Computed values

Zr6NiGa2 (space group P-62m, No. 189) / HSE06 / V/N: 20 Å³/atom
ScSeF (space group P4/nmm) / PBEsol / c13: 73.97 GPa / c33: 175.7 GPa / c44: 52.99 GPa / ν_VRH: 0.284 / longitudinal acoustic velocity (polycrystalline average): 5.930 km/s / aggregate shear-wave velocity VS: 3.259 km/s
Sr4B2O6BrCl (space group P3m1, No. 156) / r²SCAN / E_form: -3.0 eV/atom
Zr3Nb3C4 (space group C2, No. 5) / PBEsol / V/N: 14 Å³/atom